DFT results

Calculations on thermal (plasma-free) ALD of Ir on Ir(111), IrH(PF3)4 + CH3CH2OH chemistry (doses: 10 Pa for 2 s then 100 Pa for 10 s, with 5 s purges) with a mean-field microkinetic model on rev-vdW-DF2 (worse than guessing on published processes) (remark: this model missed its lab check; no growth of Ir, with solid C favoured; that may be false, as this functional puts deposition too far uphill) yield a net Ir growth per cycle (100 °C) of 0.00 atoms/nm², a net Ir growth per cycle (200 °C) of 0.00 atoms/nm², a net Ir growth per cycle (300 °C) of 0.00 atoms/nm² and a net Ir growth per cycle (400 °C) of 0.0058 atoms/nm².